Computed values

tetragonal MoBeSi in P4/nmm by r2SCAN => average volume per atom 12.2 Å^3/atom